DFT results

| crystal | system | functional | vibrational frequency of Cl in the fixed host (lowest of three modes) [cm⁻¹] | vibrational frequency of Cl in the fixed host (middle of three modes) [cm⁻¹] | vibrational frequency of Cl in the fixed host (highest of three modes) [cm⁻¹] |
|---|---|---|---|---|---|
| chlorine interstitial in the subsurface region of Mo3Si(110) (Si-terminated) | 1.5 Cl atoms/nm², most stable site 2.15 to 4.3 Å deep | rev-vdW-DF2 | 245 | 357 | 433 |